We ran HSE06 on r2SCAN+rVV10 geometries on wurtzite-type Al0.75Sc0.25N containing Zr at 6.25% of cation sites and charge-balancing cation vacancies at 2.08% of cation sites ((0001) film at +3% biaxial strain, one quasi-random Al32Sc12Zr3N48 cell) (remark: this method missed its lab check) and found that its computed band gap (counting any defect levels) is 3.5 eV.
When wurtzite AlN alloyed with B at 16.7% of the cation sites ((0001) film at +3% biaxial strain, one quasi-random Al40B8N48 cell) is calculated with HSE06 on r2SCAN+rVV10 geometries (remark: this method missed its lab check), the computed band gap (counting any defect levels) is 4.6 eV.
We ran HSE06 on r2SCAN+rVV10 geometries on the monoclinic polymorph of ZrO2 (space group P21/c) (clamped to the polar phase's (111) plane at 0% biaxial strain, in its own lowest orientation) (remark: not checked against measurements; the monoclinic phase is strongly distorted) and found that its computed band gap is 5.9 eV.
We ran HSE06 on r2SCAN+rVV10 geometries on non-polar orthorhombic (Pbcn) HfO2 with Sr on 3.12% of the cation sites and compensating vacancies on 1.56% of the O sites (clamped to the polar phase's (001) plane at -2% biaxial strain, in its own lowest orientation, one quasi-random Hf31SrO63 cell) (remark: not checked against measurements) and found that its computed band gap (counting any defect levels) is 5.3 eV.
When tetragonal (P42/nmc) HfO2:Cr with Cr at a cation-site fraction of 18.8% and compensating V_O at an O-site fraction of 4.69% (stress-free, one quasi-random Hf26Cr6O61 cell) is calculated with PBEsol (remark: not checked against measurements; the tetragonal cell is distorted, and is tetragonal only on average), the computed band gap (counting any defect levels) is 1.0 eV.
When Al-substituted polar orthorhombic ZrO2 with Al on 6.25% of cation sites and 1.56% of the O sites vacant to compensate it ((111) film at +1% biaxial strain, one quasi-random Zr30Al2O63 cell, uniform polarization reversal with the polar and spacer layers swapping roles) is calculated with HSE06 on r2SCAN+rVV10 geometries, the computed band gap (at the transition state) is 5.2 eV.
We ran DD-PBE0 on r2SCAN+rVV10 geometries on perovskite SrTiO3 with 3 Sn for Ti in 8 formula units (one quasi-random cell, stress-free, space group P1) (remark: not checked against measurements) and found that its computed band gap is 3.9 eV.
When Mg-substituted polar orthorhombic HfO2 with Mg on 3.12% of cation sites and 1.56% of the O sites vacant to compensate it (clamped to the polar phase's (001) plane at -3% biaxial strain, in its own lowest orientation, one quasi-random Hf31MgO63 cell) is calculated with HSE06 on r2SCAN+rVV10 geometries (remark: not checked against measurements), the computed band gap (counting any defect levels) is 5.4 eV.
When polar orthorhombic (Pca21) HfO2 with Zr on 75% of the cation sites, with the dopants filling adjacent cation planes in turn, normal to the polar phase's a axis (stress-free, Zr24Hf8O64 cell) is calculated with HSE06, the computed band gap (counting any defect levels) is 5.7 eV.
When monoclinic Hf0.5Zr0.5O2 (P21/c) alloyed with La and Ta at 12.5% and 12.5% of the metal sites, respectively (stress-free, one quasi-random Hf12Zr12La4Ta4O64 cell) is calculated with HSE06 on r2SCAN+rVV10 geometries (remark: not checked against measurements), the computed band gap (counting any defect levels) is 4.9 eV.
We ran HSE06 on orthorhombic Pca2_1 ZrO2 with La and Ge on 12.5% and 6.25% of the cation sites and compensating V_O on 3.12% of the O sites (stress-free, one quasi-random Zr26La4Ge2O62 cell) (remark: not checked against measurements; the polar phase is strongly distorted; a more distorted form of the stress-free polar phase is lower) and found that its computed band gap (counting any defect levels) is 5.1 eV.
When polar orthorhombic (Pca2_1) HfO2, W on 6.25% of cation sites, compensating cation vacancies on 3.12% of cation sites (stress-free, one quasi-random Hf29W2O64 cell, lowest unconstrained path found for polarization reversal in 32 formula units) is calculated with HSE06 on r2SCAN+rVV10 geometries, the computed band gap (at the transition state) is 4.1 eV.
When monoclinic (P21/c) ZrO2 with Gd on 12.5% of the cation sites, Ti on 6.25% of the cation sites and compensating vacancies on 3.12% of the O sites (stress-free, one quasi-random Zr26Gd4Ti2O62 cell) is calculated with HSE06 on r2SCAN+rVV10 geometries (remark: not checked against measurements; 4f levels left out), the computed band gap (counting any defect levels) is 4.6 eV.
When Sc-substituted polar orthorhombic Hf0.5Zr0.5O2 with Sc on 12.5% of cation sites and 3.12% of the O sites vacant to compensate it (stress-free, one quasi-random Hf14Zr14Sc4O62 cell) is calculated with HSE06 (remark: not checked against measurements), the computed band gap (counting any defect levels) is 5.3 eV.
When layered hexagonal Al0.83Sc0.17N alloyed with Gd (8.33% of the cation sublattice), flat layers imposed (stress-free, one quasi-random Al36Sc8Gd4N48 cell) is calculated with HSE06 on r2SCAN+rVV10 geometries (remark: this method missed its lab check; 4f levels left out), the computed band gap (counting any defect levels) is 2.8 eV.
When monoclinic (P21/c) ZrO2 with La on 6.25% of the cation sites, compensating vacancies on 1.56% of the O sites and uncompensated vacancies on 1.56% of the O sites (stress-free, one quasi-random Zr30La2O62 cell) is calculated with HSE06 on r2SCAN+rVV10 geometries (remark: not checked against measurements), the computed band gap (counting any defect levels) is 1.1 eV.